| compound | symmetry | method | remark | energy of mixing from AgInO2 and AgBiO2 in the R-3m structure [meV/atom] |
|---|---|---|---|---|
| Ag3In2BiO6 | C2/m | SevenNet-0 (machine-learned potential) | doubtful: the cell and its end members may not have kept one structure | 4.663 |